Computed values

Q: What does DFT-PBEsol give for Si2CGe (space group I-42d)?
A: The E_form is 0.10 eV/atom.

Q: What does DFT (r2SCAN) give for SnIn2ZnN4 (space group I-4)?
A: The E_form is -0.08 eV/atom.